Computed values

According to r²SCAN, cleavage through a sheet of interstitial H in the (111) plane of Al in Fm-3m (7.26 H per nm² or 1 per 2 primitive cells of the plane, neutral cell, cut between atomic planes 2.30 Å apart) has a traction (at a rigid opening of 0.25 Å) of 7.78 GPa, a traction (at a rigid opening of 0.4 Å) of 8.68 GPa, a traction (at a rigid opening of 0.45 Å) of 8.61 GPa, a traction (at a rigid opening of 0.65 Å) of 7.50 GPa, a traction (at a rigid opening of 0.9 Å) of 5.99 GPa and a traction (at a rigid opening of 1.4 Å) of 3.97 GPa.
According to r²SCAN, brittle cleavage on a (111) plane containing an interstitial hydrogen layer in Cu in Fm3̄m (4.52 H atoms/nm² (1 per 4 primitive surface cells), charge-neutral supercell, cleaved between atomic layers 2.06 Å apart) has a traction (at a rigid opening of 0.25 Å) of 16.7 GPa, a traction (at a rigid opening of 0.45 Å) of 19.7 GPa, a traction (at a rigid opening of 0.65 Å) of 18.4 GPa, a traction (at a rigid opening of 0.9 Å) of 15.0 GPa, a traction (at a rigid opening of 1.4 Å) of 8.56 GPa and a traction (at a rigid opening of 2.2 Å) of 3.08 GPa.